ordered Mg0.75Zn0.25O (space group Pm-3m, #221) was studied in PBEsol, where its lowest Γ-point phonon frequency excluding acoustic modes (imaginary reported as negative) equals 182.2 cm⁻¹, its average lattice thermal conductivity at room temperature equals 22.51 W m⁻¹ K⁻¹ and its isotopically pure lattice thermal conductivity κ_pure at room temperature, averaged over x, y and z equals 23.43 W m⁻¹ K⁻¹. barium orthothiosilicate (space group P2_1/m, #11) (using the Sr2SiS4 cell parameters) was studied in HSE06, where its lowest Γ-point phonon frequency excluding acoustic modes (imaginary reported as negative) equals 63.34 cm⁻¹. Within PBEsol, ordered Sc0.5Al0.5N (space group P4/mmm, #123) ((001)-plane biaxial strain: +1.2%) is found to have a lowest Γ-point phonon frequency excluding acoustic modes (imaginary reported as negative) of 139.8 cm⁻¹. YAsTe (space group P4/nmm, #129) (1.5 GPa) was studied in r²SCAN, where its lowest Γ-point phonon frequency excluding acoustic modes (imaginary reported as negative) equals -53.49 cm⁻¹. Within PBEsol, SrInS2Cl (space group C2/m) (on the lattice of SrBiS2Cl) is found to have a lowest Γ-point phonon frequency excluding acoustic modes (imaginary reported as negative) of -28.79 cm⁻¹, a one-third of the trace of the high-frequency dielectric tensor of 5.004 and an isotropically averaged refractive index n(λ → ∞) of 2.237. Within r2SCAN+rVV10, tin monotelluride (space group R-3m, #166) is found to have a lowest Γ-point phonon frequency excluding acoustic modes (imaginary reported as negative) of 51.64 cm⁻¹. Within r2SCAN+rVV10, WPt2S2Se4 (space group P3m1, #156) is found to have a lowest Γ-point phonon frequency excluding acoustic modes (imaginary reported as negative) of 21.60 cm⁻¹. CaCoAlSi2 (space group I-4m2, #119) was studied in MACE-MPA-0 (machine-learned potential), where its lowest Γ-point phonon frequency excluding acoustic modes (imaginary reported as negative) equals 125.2 cm⁻¹.